First-principles data

## hydroxylated MgO(111), with 13.1 bridging OH per nm², band of the symmetric Mo-O stretch of O bonded to Mo (one mode per cell) at the reacting site after the step O-H* + MoO2Cl2 → O-MoO2Cl* + HCl, 0.9 nm² cell
PBEsol results
remark: such values missed their lab check in r2SCAN+rVV10; the product may have lower forms
harmonic frequency ω: 956 cm-1

## β-Si3N4(0001) with 6.0 NH2 and 6.0 NH per nm², band of the rock of NH2 bonded to Hf and Si (one mode per cell) at the reacting site after the step N-HfCl3* + NH3 → N-HfCl2(NH2)* + HCl (earlier: HfCl4 binds at N-H and loses Cl as HCl), 1.5 nm² cell
rev-vdW-DF2 results
remark: such values missed their lab check in r2SCAN+rVV10; the product may have lower forms; less sure, as it couples to atoms that were held
harmonic frequency ω: 815 cm-1

## hydroxylated monoclinic ZrO2(-111) slab carrying 4.5 bridging OH groups per square nanometer, band of the bend of OH bonded to two Zr (the highest in wavenumber of 4 such; one mode per cell) at the reacting site after the step O-H* + MoO2Cl2 → O-MoO2Cl* + HCl, 1.3 nm² cell
PBEsol results
remark: not checked against measurements; the product may have lower forms
IR band intensity per simulation cell (electric field along the surface normal): 0.0 km/mol

## hydroxylated (-111) face of monoclinic-phase HfO2 bearing 2.3 terminal and 2.3 bridging OH groups per square nanometer, C atom (in C9H21HfO3; bonded to 3 H and C; one of 6 alike) of the adsorbed product of the step O-H* + Hf(OiPr)4 → O-Hf(OiPr)3* + iPrOH, coverage 0.76 per nm²
r²SCAN ΔSCF on r²SCAN+rVV10 geometries results
remark: not checked against measurements; the product may have lower forms
core-level C 1s binding-energy shift (relative to C bonded to 3 H and C in gaseous Hf(OiPr)4): -0.25 eV
initial-state part of the C 1s shift (relative to C bonded to 3 H and C in gaseous Hf(OiPr)4): 0.71 eV
final-state (screening) part of the C 1s shift (relative to C bonded to 3 H and C in gaseous Hf(OiPr)4): -0.96 eV

## layered hexagonal (held flat) Al0.67Sc0.33N with Y on 8.33% of the cation sites, stress-free, one quasi-random Al28Sc16Y4N48 cell
r²SCAN results
remark: not checked against measurements
unit-cell edge length a: 3.492 angstrom
c lattice parameter: 4.384 angstrom

## TiC (space group Fm-3m), interstitial Ag
optB86b-vdW on r²SCAN geometries results
remark: not checked against measurements; it pushes an atom of C off its site
heat of solution of Ag from bulk silver: 7.65 eV

## HCl adsorbed on α-cristobalite SiO2(101) with 4.9 NH2 per nm², coverage 0.61 per nm², intact
RPA@PBEsol//r²SCAN+rVV10 results
remark: not checked against measurements; the surface is metastable, as it has a lower form; at best metastable, as a reacted form is lower in r2SCAN+rVV10
E_slab+ads − E_slab − E_ads,free: -0.30 eV

## oxygen vacancy (V_O) in amorphous indium gallium oxide with In:Ga = 1:5, 180-atom sample no. 8
r²SCAN + transition-state theory results
remark: a learned potential made the glass; not checked against measurements
activation energy of diffusion for the defect in the +2 charge state, 100–400 °C: 1.47 eV
log10 of the diffusion pre-exponential factor D_0 in cm²/s, charge state +2, 100 to 400 °C: -1.5

## Al0.75Sc0.25N (wurtzite), Zn content 8.33% and Zr content 8.33% of cation sites, stress-free, one quasi-random Al28Sc12Zr4Zn4N48 cell
r²SCAN results
remark: not checked against measurements
unit-cell edge length a: 3.290 angstrom
c lattice parameter: 5.037 angstrom

## gaseous TiF4(PH3), name: tetrafluoro(phosphine)titanium
ωB97X-D3(BJ) results
ZPE: 0.990 eV

## gas-phase reaction In(CF3)Cl2 → In(CF3)Cl + Cl
a collision-limit estimate on PBE0-D3(BJ) results
remark: not checked against measurements
upper limit of log10 k∞ (k∞ in s⁻¹) at 200 °C: -23.0
upper limit of log10 k∞ (k∞ in s⁻¹) at 300 °C: -16.0
upper limit of log10 k∞ (k∞ in s⁻¹) at 400 °C: -11.2

## polar orthorhombic ZrO2 (space group 29) with cation-site Gd at 6.25% and compensating O vacancies on 1.56% of the O sublattice, (111) film at 0% biaxial strain, one quasi-random Zr30Gd2O63 cell, single domain, axis 1 the long one and 3 along the polarization as counted from fluorite
r²SCAN+rVV10 results
remark: not checked against measurements
C44: 75 GPa
C55: 75 GPa
C66: 110 GPa